Computed values

Task: estimate the DFT-LDA result for Y3InN4 (yttrium indium nitride) (#221).
Answer: density 6.653 g/cm3, average distance from each atom to its closest neighbor 2.390 Å, lattice parameter along the a axis 4.780 Å and mean bond length between the Y site and its 6 nearest neighbours 2.390 Å

Q: What does MACE-MPA-0 (machine-learned potential) give for NiHfTa2O8 (nickel hafnium tantalum oxide) (#3)?
A: The atomic volume is 12 A^3/atom.

Task: estimate the r2SCAN meta-GGA result for cubic perovskite BaMoO3 (#221) (under an applied pressure of 15 GPa) (remark: without LO-TO splitting).
Answer: highest optical phonon frequency at Γ 638 1/cm

Task: estimate the GGA-PBEsol result for LiAu7O4 (lithium gold oxide) (#12).
Answer: directional harmonic mean hole mass ⟨1/m_h*⟩⁻¹ 0.243 m_e

Task: estimate the r2SCAN+D3(BJ)-ATM result for ordered Sn0.25Si0.75O2 (#65).
Answer: atomic volume 9 A^3/atom

Q: What does revPBE give for the Ru-Ir-Cu-Al compound RuIrCu6Al8 (#65) (+1% strain along [100], no Poisson relaxation)?
A: The calculated energy gap is 0.0 eV.

Task: estimate the GGA-PBE result for InGaO3 (Cm) (+1.5% shear strain between [010] and [100]).
Answer: calculated min. direct gap 1.106 eV
Measurements on unstrained InGaO3 (β-Ga2O3 type, C2/m) find a band gap of 3.3 eV (approximate).

Task: estimate the PBEsol+D3(BJ) result for α-SnO (P4/nmm) (+0.5% biaxial strain in the (001) plane).
Answer: D(E) averaged from about 0.2 eV below to about 0.2 eV above E_F 0.033 states/eV per atom

Q: What does GGA-PBEsol give for ordered Sn0.25Si0.25Ge0.5 (#115) (+3.6% strain along [001], no Poisson relaxation)?
A: The strain-induced change in total energy is 7.703 meV atom⁻¹ and the longitudinal stress in uniaxial tension (+) or compression (−) is 2.728 GPa.

Task: estimate the DFT-LDA result for WSnS4 (tungsten tin sulfide) (#156) (remark: doubtful: it includes the strain energy of another functional's geometry).
Answer: ΔE_f -0.5 eV/atom

Q: What does PBE+U give for FeRh2O4 (I41/amd)?
A: The maximum local spin moment is 3.710 μ_B.

Q: What does GGA-PBEsol give for CaZn3S3Se (#156)?
A: The electron band mass is 0.17 m_e.

Task: estimate the HSE06 hybrid DFT result for cubic SrZrO3.
Answer: calculated min. direct gap 5.186 eV

Task: estimate the GGA-PBE result for WRuO4 (tungsten ruthenium oxide) (#65) (under biaxial strain of -1% in the (010) plane).
Answer: D(E) averaged from about 0.2 eV below to about 0.2 eV above E_F 0.458 states/eV per atom, strain-induced change in total energy 4.600 meV atom⁻¹ and mean in-plane stress (negative in compression) -6.557 GPa

Q: What does r2SCAN meta-GGA give for CaCu2O2 (calcium copper oxide) (#141) (-0.8% axial strain in the [110] direction)?
A: The lattice parameter along the a axis is 5.227 Å, the c is 9.564 Å, the density is 5.062 g/cm3, the average distance from each atom to its closest neighbor is 1.934 Å, the shortest Ca nearest-neighbour distance is 2.281 Å and the maximum distance from Ca to its first-shell neighbors is 2.281 Å.

Q: What does HSE06 hybrid DFT give for a freestanding sheet of ordered GaTe0.5Se0.5 (uniaxial Δa/a_0 = +1.5%, with a the shortest lattice vector)?
A: The calculated energy gap is 1.9 eV.